Computed values

## AlBe$_{2}$Ir (Fm$\bar{3}$m)
RPBE results
E$_{ads}$(H) from RPBE: -0.11 eV

## Au$_{2}$GeP$_{3}$ (Pc), (100) face, slab: large
RPBE results
E$_{ads}$(H) from RPBE: -0.37 eV
E$_{ads}$(Cl) from RPBE: -1.04 eV
RPBE adsorption energy of H relative to that of Cl: 0.66 eV

## Ge$_{2}$IrPt (P2$_{1}$/m), (011) face, slab: large
RPBE results
E$_{ads}$(H) from RPBE: -0.18 eV
E$_{ads}$(S) from RPBE: -0.51 eV
RPBE adsorption energy of H relative to that of S: 0.33 eV

## As$_{4}$Mg$_{2}$SnTi (I$\bar{4}$2m), (001) face
RPBE results
remark: relaxed again to a volume 11% larger than its try's
E$_{ads}$(H) from RPBE: 0.08 eV